DFT results

According to PBEsol+DMFT, a substitutional Br impurity at the S site (site 2 of 10) in trigonal VZr2Hf2S10 [P3m1] (substituted fraction x = 1/30) has a largest lasting magnetic moment of any d shell in the paramagnetic regime of 1.360 μB and a largest equal-time local magnetic moment of any d shell of 2.102 μB. According to HSE06, a substitutional Se impurity at the O site (site 3 of 5) in monoclinic HfSc2SiO7 [Cm] (Se doping level: 7.14%) has a calculated maximum gap around the Fermi energy of 5.116 eV and a calculated HOMO-LUMO gap of 5.116 eV. At the PBEsol level, tetragonal Zr2Hf5C7 [I4/mmm] shows a bulk modulus B0 of 246 GPa. At the r²SCAN level, Sb substituting for Ta (site 3 of 3) in Ta5NbN3 [R3] (1 in 20) shows an a of 5.312 Å, a lattice parameter c of 15.03 Å, a ⟨dNN⟩ (dopant site, 3-fold coordination) of 2.756 Å and a relative change in mean atomic volume of 1.593 %. At the PBEsol level, tetragonal AgNa2PO4 [I-42m] shows a ΔEf of -1.85 eV/atom. At the PBEsol level, a (100)-oriented tetragonal HfCoFeSi2 surface [I-4m2] (d_slab = 7.5 Å) shows a density of states within about 0.2 eV of the Fermi energy of 0.806 states/eV per atom. At the r²SCAN level, the (110) surface of RhPt2Al3 [P4/mmm] (10.3 Å film) shows a mean nearest-neighbour distance of 2.567 Å, a vertical distance between the film's topmost and bottommost nuclei of 8.468 Å and a closest atom–atom distance of 2.491 Å. At the HSE06 level, a (010)-oriented monoclinic HgBa2PSb surface [P2_1/m] (d_slab = 11.7 Å) shows a calculated lowest direct band-gap energy E_dir of 1.088 eV. According to vdW-DF3-opt2, SrTl2O2 [R-3m] has an electron band mass of 0.25 m0. At the MGGAC level, tetragonal Cu2HfSc3 [P4mm] shows a net spin moment of 0.23 μB/atom. According to MS0, the (10-10) surface of CaIrSn [P-62m] (18.6 Å film) has a density of states within about 0.2 eV of the Fermi energy of 0.460 states/eV per atom. According to optB88-vdW, a substitutional Se impurity at the S site (site 4 of 4) in trigonal Sn3TaS8 [P-3m1] (substituted fraction x = 1/24) (remark: doubtful: it includes the strain energy of another functional's geometry) has an energy of substitution of 0.38 eV. At the r2SCAN+rVV10 level, neutral H at an interstitial site in trigonal ordered WSe0.5Te1.5 [P-3m1] (48-atom supercell, referenced to the pure elements) (remark: doubtful) shows a formation energy E_f of 0.72 eV. At the PET-OMat-S+D3(BJ) (machine-learned potential) level, orthorhombic ordered CdS0.4Te0.6 [Imm2] shows an average volume per atom of 30.5 Å3/atom. At the PBEsol level, neutral antisite In on the As sublattice (site 3 of 6) in monoclinic GaIn6NAs6 [Cm] (supercell size: 42 atoms) (remark: doubtful) shows a total magnetization of the cell of 0.444 μB and a largest local magnetic moment (spin contribution) of 0.050 μB. At the r²SCAN level, a neutral Ba monovacancy (site 1 of 2) in trigonal MnTi2Ba3O9 [P-3m1] (supercell size: 45 atoms) shows a largest local magnetic moment (spin contribution) of 2.571 μB.